* K2SbNbO6 in No. 123: DFT-PBEsol lowest optical-branch frequency at the BZ center (negative for an imaginary mode) -150.3 1/cm
* Sr2RuSnO6 in No. 87: SevenNet-0 (machine-learned potential) lowest optical-branch frequency at the BZ center (negative for an imaginary mode) -81.15 1/cm
* In2Ga2NAs3 in Pm: MACE-MPA-0+D3(BJ) (machine-learned potential) lowest optical-branch frequency at the BZ center (negative for an imaginary mode) 46.69 1/cm
* PbFCl in P4/nmm, on the lattice of BaFCl: DFT (r2SCAN) lowest optical-branch frequency at the BZ center (negative for an imaginary mode) -70.42 1/cm
* ordered Cd0.5Zn0.5Se0.5Te0.5 in No. 160, +1% axial strain in the [1-100] direction: Stillinger-Weber (force field) lowest optical-branch frequency at the BZ center (negative for an imaginary mode) 68.69 1/cm
* 3C-SiC in F-43m, +1% biaxial strain in the (001) plane: PBEsol+D3 lowest optical-branch frequency at the BZ center (negative for an imaginary mode) 798.8 1/cm
* silicon(IV) oxide (SiO2) in No. 141, -2.4% axial strain in the [100] direction: non-SCC DFTB (tight binding) lowest optical-branch frequency at the BZ center (negative for an imaginary mode) 372.4 1/cm
* chalcopyrite lithium indium ditelluride, (001) in-plane biaxial strain of +3%: SevenNet-l3i5 (machine-learned potential) lowest optical-branch frequency at the BZ center (negative for an imaginary mode) 39.77 1/cm
* CsCl-type cobalt monoaluminide, (001) in-plane biaxial strain of -0.5%: CHGNet 0.3.0 (machine-learned potential) lowest optical-branch frequency at the BZ center (negative for an imaginary mode) 210.6 1/cm
* TiWRu2 in No. 123: DFT-PBEsol lowest optical-branch frequency at the BZ center (negative for an imaginary mode) 130.0 1/cm
* ordered In0.5Al0.5P0.5Sb0.5 in No. 25, [001] axis strained by +2.4%, remaining dimensions unchanged: PBEsol+D3(BJ) lowest optical-branch frequency at the BZ center (negative for an imaginary mode) 62.49 1/cm
* SnSi2Ge3 in No. 119: PET-OMat-S (machine-learned potential) lowest optical-branch frequency at the BZ center (negative for an imaginary mode) 61.83 1/cm